Computed values

Task: estimate the MACE-MPA-0 (machine-learned potential) result for YSc2Hf3Ir6 (Immm).
Answer: highest phonon frequency at q = 0 for the cell used in the calculation 248.0 cm-1, ν (Hill average) 0.409, isotropic aggregate VP 3.754 km s⁻¹, transverse acoustic velocity vT in polycrystalline form 1.475 km s⁻¹ and Debye temperature derived from elastic moduli 190.5 K

Q: What does AM05 give for the (10-10) Ti3Pd3Ge2Si surface (P-62m) (11.3 Å thick layer)?
A: The mean density of states in a window of roughly ±0.2 eV centred on EF is 0.869 states/eV per atom.

Q: What does MS-PBEl give for a neutral La vacancy (next to 2 Pd and 1 Pt) in La8PtPd5 (I-4) (28-atom cell, from the pure elements) (remark: doubtful: it includes the strain energy of another functional's geometry)?
A: The energy of formation is 1.86 eV.

Task: estimate the r²SCAN+D3(BJ) result for the point defect Ru_Nb in Mg2ScNbO6 (R3) (on 1 of 4 sublattice sites).
Answer: computed widest DOS gap near the Fermi level EF 1.653 eV and computed electronic gap between occupied and empty levels 1.653 eV